{"compound": "amorphous form of Ga₂O₃", "system": "Ga atom (bonded to 5 O; 1.92 Å from the defect) at an O vacancy (charge +2; the missing O was bonded to 3 Ga; nearest metals Ga at 1.9 Å, Ga at 2.1 Å, Ga at 2.3 Å, Ga at 3.0 Å and Ga at 3.1 Å)", "method": "LAK on r²SCAN geometries", "remark": "such values missed their lab check; a learned potential made the glass; includes a lasting rearrangement of the glass", "C_Q(⁷¹Ga) [MHz]": 17.8}
{"compound": "amorphous InGaZnO4 of low density (4.75 g/cm³)", "system": "O atom (bonded to 2 In, 1 Ga and 1 Zn; 3.06 Å from the defect) at an O vacancy holding one H (charge +1; as H on metal; the missing O was bonded to 3 In; nearest metals In at 2.2 Å, In at 2.2 Å, In at 3.0 Å, Zn at 3.2 Å and In at 3.7 Å)", "method": "LAK on r²SCAN geometries", "remark": "such values missed their lab check; a learned potential made the glass", "¹⁷O NMR quadrupolar coupling parameter C_Q [MHz]": -2.96}
{"compound": "reaction CHC* → C2* + H* on Si-terminated ZrSi2(021) (axes c < a < b)", "method": "harmonic transition-state theory on RPBE//rev-vdW-DF2", "lg(k_fwd/s⁻¹) at 200 °C": 0.4, "lg(k_fwd/s⁻¹) at 300 °C": 2.7, "lg(k_fwd/s⁻¹) at 400 °C": 4.3, "log10 of the reverse rate coefficient in s⁻¹ per surface site at 300 °C, for unit coverages of the reacting species": 2.2}
{"compound": "α-quartz SiO2", "space_group": "P3221", "system": "Hf on Si's site next to interstitial H, net spin 0 μB at charge +1 and 1 μB at charge 0", "method": "HSE", "remark": "one charge is never the lowest (negative U); such energies were too low in their lab check", "vertical transition energy for radiative electron capture, initial charge state +1 [eV]": 0.53, "Franck-Condon photoionization energy for electron release from charge 0 [eV]": 4.11, "vertical transition energy for radiative hole capture, initial charge state 0 [eV]": 3.71, "vertical hole photoionization energy of the defect in charge state +1 [eV]": 7.29}
{"compound": "Ni₂Si (dinickel silicide)", "space_group": "Pnma", "system": "0.2 atomic percent excess nickel", "method": "r²SCAN + transition-state theory with r²SCAN vibrations", "remark": "this method missed its lab check on diffusion in compounds; a lower path may exist", "activation energy for net-transport (not tracer) diffusion of Si along the b axis at 300 °C [eV]": 1.55, "log10 D_Si (cm²/s) at 100 °C, ∥ b, net transport, not tracer": -26.7, "log10 D_Si (cm²/s) at 300 °C, ∥ b, net transport, not tracer": -19.4, "log10 D_Si (cm²/s) at 400 °C, ∥ b, net transport, not tracer": -17.4, "pre-exponential D_0 for net mass transport of Si along [010], non-tracer [cm²/s]": 2e-06, "ΔV* for Si diffusion ∥ b (net transport, not tracer) [atomic volumes]": 0.59}
{"compound": "H_i in a-In-Zn-O (In:Zn = 2:1)", "system": "mean value over the sites", "method": "r²SCAN", "remark": "a learned potential made the glass; not checked against measurements; some of its traps are shallow in r2SCAN, and may ionise in a larger cell", "E(OH beside 2 trapped e⁻) − E(hydride) at charge -1 [eV]": -0.51}
{"compound": "gaseous ZrF4(NCMe)⁻", "system": "doublet, anion of: (acetonitrile)tetrafluorozirconium", "method": "ωB97X-D3(BJ)", "zero-point energy [eV]": 1.438}
{"compound": "amorphous Al2O3 with 7.2 OH per nm²", "system": "reaction O-H* + AlMe3 → O-AlMe2* + CH4 (AlMe3 = trimethylaluminium) at a full inhibitor layer of bis(dimethylamino)dimethylsilane (bound by SiMe2(NMe2)2 + H* → SiC4H12N* + C2H7N; 1.8 per nm²), 1.11 nm² cell, gas at 10 Pa", "method": "transition-state theory on HSE06-D3(BJ)//r²SCAN+rVV10", "remark": "not checked against measurements; one patch of a glass that a learned potential made; the slab has a lower form; with estimated vibrations", "log10 of the site-normalised net rate (s⁻¹) at 150 °C, parallel reactions not considered": -0.3, "log10 of the site-normalised net rate (s⁻¹) at 250 °C, parallel reactions not considered": 2.2, "log10 of the site-normalised net rate (s⁻¹) at 350 °C, parallel reactions not considered": 2.0}
{"compound": "AlN (aluminium nitride)", "system": "interstitial H adjacent to interstitial H, charge -1, spin 1/2, about C3v symmetry, nucleus: Al with 4 N at 1.84 to 1.91 Å, 3.97 Å from the atom with the most spin, mean of 3 alike", "method": "r²SCAN on HSE06 geometries", "remark": "this charge is never the stable one; the isotropic part lacks core polarization", "a_iso(²⁷Al) [MHz]": 44.7, "²⁷Al anisotropic hyperfine constant b (A∥ = a + 2b) [MHz]": 4.03}
{"compound": "the gas-phase ion-pair formation e⁻ + Te(OMe) → Te⁻ + OCH3⁺ (rearranged) + e⁻", "method": "PBE0-D3(BJ)//ωB97X-D3(BJ)", "remark": "not checked against measurements", "thermochemical threshold at 0 K [eV]": 7.48}
{"compound": "clean Ru(0001) surface", "system": "inhibitor layer of 1,3-dimethylimidazol-2-ylidene (bound by IMe → C5H7N2* + ½ H2), supercell area of 1.57 nm²", "method": "optB88-vdW//r²SCAN+rVV10", "remark": "r2SCAN+rVV10 missed its lab check on layers' densities and losses", "reaction energy per molecule for raising the grafting density from 0 to 0.6 nm⁻² [eV]": -2.41, "reaction energy per molecule for raising the grafting density from 0.6 to 1.3 nm⁻² [eV]": -2.30, "reaction energy per molecule for raising the grafting density from 1.3 to 1.9 nm⁻² [eV]": -2.09, "reaction energy per molecule for raising the grafting density from 1.9 to 2.5 nm⁻² [eV]": -2.16, "reaction energy per molecule for raising the grafting density from 2.5 to 3.2 nm⁻² [eV]": -1.81, "reaction energy per molecule for raising the grafting density from 3.2 to 3.8 nm⁻² [eV]": -0.60}
{"compound": "tetragonal BaTiO3", "space_group": "P4mm", "system": "interstitial H, with the pure elements as reservoirs", "method": "HSE", "remark": "the perfect host is probably unstable at 0 K; a lower state may be missing; not checked against measurements", "defect formation energy E^f for a mid-gap Fermi level [eV]": -0.54, "equilibrium charge state for a mid-gap Fermi level [e]": 1, "defect formation energy at the valence band maximum (q = +1) [eV]": -2.22}